DFT results

According to r2SCAN, CaAg4Al8Si (calcium silver aluminum silicide) in P4mm, no. 99 has a bulk modulus of 86 GPa.

At the r2SCAN level, La3Ag2Zn2Si4 (lanthanum silver zinc silicide) in Immm, no. 71 shows an imaginary part of the interband dielectric function at 3 eV of 15 and an imaginary part of the interband dielectric function at 5 eV of 8.1.

At the r2SCAN+rVV10 level, Cs2AgIrCl6 in Fm-3m shows an electron density-of-states effective mass of 0.85 m0, a CB effective density of states at 300 K of 2e+19 cm^-3, an energy separation to the next conduction band of 1.98 eV, a valence-band hole effective mass of 3.7 m0, a valence-band density-of-states effective mass of 13 m0 and a Nv at 300 K of 1.2e+21 cm^-3.

At the r2SCAN level, SrCaGaSn in Amm2 shows a Sr 4d partial density of states at the Fermi level per eV per Sr atom of 0.28, a Ca 3d partial density of states at the Fermi level per eV per Ca atom of 0.21, a Ga 4s partial density of states at the Fermi level per eV per Ga atom of 0.010, a Ga 4p partial density of states at the Fermi level per eV per Ga atom of 0.43, a Sn 5s partial density of states at the Fermi level per eV per Sn atom of 0.002 and a Sn 5p partial density of states at the Fermi level per eV per Sn atom of 0.16.

According to r2SCAN, Cu2Au5Ga in I4/mmm has a number of electrons in occupied 4p states per Ga atom of 2.5 and a normalized first moment of the occupied Ga 4p projected density of states about EF of -4.25 eV.

According to r2SCAN+rVV10, Y2PTe in R-3m, no. 166 has a closest Y–P contact distance of 2.80 Å and a closest Y–Te contact distance of 3.12 Å.

At the r2SCAN level, YAu4Al3 intermetallic in P4/mmm, no. 123 shows an abs. cross section per particle volume (small sphere in water, 400–700 nm) of 19 μm²/μm³ and an abs. cross section per particle volume (small sphere in water, 700–1350 nm) of 3.2 μm²/μm³.

At the r2SCAN level, ordered Zr0.5Ti0.5IrAs in Pm, no. 6 shows an average Bader charge of Zr of 1.73 e, an average Bader charge of Ti of 1.54 e, an average Bader charge of Ir of -1.27 e and an average Bader charge of As of -0.37 e.

According to r2SCAN+rVV10, Li3Tl3CaI8 (lithium thallium calcium iodide) in R-3m, no. 166 has an energy above the convex hull of 29 meV/atom, a cohesive energy of 2.90 eV per atom, a ρ of 5.22 g/cm^3 and a formation energy per atom including spin-orbit coupling of -1.139 eV per atom.

At the r2SCAN shifted to the HSE06 gap level, MgCd2O3 in Cc shows a RI (long-wavelength limit) of 1.99, a high-frequency relative permittivity of 3.97, a RI at 589 nm of 2.31, an optical birefringence (λ → ∞) of 0.009, a Δn(589 nm) of 0.030 and a photon energy at which the direct absorption coefficient reaches 1 μm⁻¹ of 2.05 eV.

At the r2SCAN level, SrRh6Se8 (strontium rhodium selenide) in R-3, no. 148 shows a mean atomic volume of 20.4 Å3/atom.

According to r2SCAN, Rb2Mg(SeO4)2·6H2O in P2_1/c, no. 14 has a ratio of bulk to shear moduli (K/G) of 2.68, a vl of 3.73 km/s, a shear-wave speed cs of 1.86 km/s, a mean acoustic wave velocity of 2.09 km/s, a characteristic Debye temperature Θ of 275 K and a κ_min of 0.81 W/(m·K).

At the r2SCAN level, Hf3Au in Pm-3n shows a Hf 5d partial density of states at the Fermi level per eV per Hf atom of 0.87 and an Au 5d partial density of states at the Fermi level per eV per Au atom of 0.10.

According to r2SCAN, Pd3Cu2Ag3 intermetallic in Immm, no. 71 has an average Bader charge of Pd of -0.21 e, an average Bader charge of Cu of 0.21 e and an average Bader charge of Ag of 0.07 e.

According to r2SCAN, W2MoMn3B4 (tungsten molybdenum manganese boride) in Amm2, no. 38 has an E_form of -0.42 eV per atom.

At the r2SCAN level, NbCo4Ir intermetallic in F-43m, no. 216 shows an elastic constant C11 of 358 GPa, an elastic constant C12 of 187 GPa and an elastic constant C44 of 97.0 GPa.